First-principles data

| Formula | Space group | System | Theory | Remark | Result |
|---|---|---|---|---|---|
| Pb₂HfTiO₆ | No. 25 | - | PBE | - | distance from oxygen to the furthest atom in its first coordination sphere 2.102 Å |
| TaP | P-6m2 | - | PET-OMat-S (machine-learned potential) | - | cell volume per atom 15.9 A^3/atom |
| LuPb2TaO6 | P4/mmm | - | CHGNet 0.3.0 (machine-learned potential) | without LO-TO splitting | highest optical phonon frequency at Γ 764 cm-1 |
| BiVSe₄ | No. 11 | P21/m before relaxation | PBEsol | - | ρ_calc 5.624 g cm⁻³; mean NN distance 2.347 Å; cell length a 5.981 Å; lattice parameter b 9.611 Å; cell length c 6.074 Å; lattice parameter β (conventional cell) 103.1 ° |